First-principles data

heteroepitaxial Si0.5Ge0.5 on Si(001) constrained to the substrate's in-plane lattice constant, Si atom (bonded to 3 Si at 2.34 to 2.48 Å; 2.0 Å from the defect's centre; 7.7 Å into the Si0.5Ge0.5 from the other interface) at a Ge vacancy (charge 0; 7.8 Å into the Si0.5Ge0.5 from the interface) in a stack; r2SCAN ΔSCF on HSE06 geometries (remark: atoms' shifts narrowly missed their lab check; one small model of the interface; the frozen core made Si's shifts 12% too large in test molecules); core-level Si 2p binding-energy shift (relative to the same atom without the defect): -0.07 eV
β-Si3N4(0001) with 6.0 NH2 and 6.0 NH per nm², Cl atom (in Cl4Ta; bonded to Ta; one of 4 alike) of the adsorbed product of the step N-H* + TaCl5 → N-TaCl4* + HCl, coverage 0.67 per nm²; PBEsol ΔSCF on r2SCAN+rVV10 geometries (remark: not checked against measurements; the product may have lower forms); core-level Cl 2p3/2 binding-energy shift (relative to Cl bonded to Ta in gaseous TaCl5, a mean over 5 such atoms): -3.51 eV
perovskite SrZrO3 with 1 La for Sr and 1 Li for Sr in 8 formula units, lowest arrangement found, stress-free, space group Pm; r2SCAN+rVV10 (remark: not checked against measurements); mean bond length of Sr: 2.643 Å; shortest bond of Sr: 2.462 Å; effective coordination number of Sr: 7.6; largest displacement of Sr from its ideal site: 0.28 Å; mean bond length of La: 2.556 Å; shortest bond of La: 2.420 Å
gas-phase formation of SiH2Br2 and HBr from SiHBr3 and H2 by protonolysis; ωB97X-D3(BJ); Si-H distance (new bond in the first product): 1.47 Å; Si-H Mayer bond order (new bond in the first product): 0.95; Hirshfeld charge on the Si in the first product: 0.30 e; H-Br distance (new bond in the second product): 1.42 Å; H-Br Mayer bond order (new bond in the second product): 0.99
2H-MoSe2, Be on the Mo site (BeMo); r2SCAN+rVV10 with HSE06 band edges; zero phonon line (hole capture at charge -2): 1.02 eV; relaxation energy (hole capture at charge -2): 0.06 eV; emission width at 300 K (hole capture at charge -2): 0.13 eV
OH-terminated SiO2(101) (α-cristobalite, single silanols, 4.9 OH nm⁻²), etch step (*O)SiF3 + HCl(g) + H2O(g) → *OH + H2O(g) + SiClF3(g) (HCl breaking the last Si-O back bond, with H2O as the proton's relay; once the site has reacted with 2 HF), cell area 1.63 nm²; r2SCAN+rVV10 (remark: a proton is already shared or passed in the adsorbed state; the saddle covers only a later part of the step; the saddle may be that of another motion); zero-point correction to the activation barrier (from the adsorbed state): -0.05 eV
Os (P63/mmc, #194), vacancy-mediated Fe diffusion, substitutional on the Os site, paired with V_Os; optB86b-vdW on r2SCAN geometries; magnetic moment of Fe (at the transition state): 1.18 μB
amorphous In-Ga-Zn oxide (In:Ga:Zn = 3:1:1), O atom (bonded to 4 In; 3.36 Å from the defect) at interstitial H (charge -1; as H on metal; nearest metals In at 1.8 Å, In at 1.9 Å, In at 3.1 Å, In at 3.3 Å and Ga at 3.4 Å); LAK on r2SCAN geometries (remark: such values missed their lab check; a learned potential made the glass; usually not the lowest form at this charge); quadrupole coupling C_Q of ¹⁷O: 2.50 MHz